Computed values

formula	theory	remark	activation energy for adatom hopping along the easiest direction [eV]	exchange-mechanism migration barrier of the adatom at the surface [eV]
a single Co adatom on Ru(0001) with Si in a quarter of its top layer	RPBE	not checked against measurements; the added element's arrangement is assumed	0.457	0.639